Cu6InSn [P-6m2] | DFT-r2SCAN | density of states within about 0.4 eV of the Fermi level: 0.276 states/eV per atom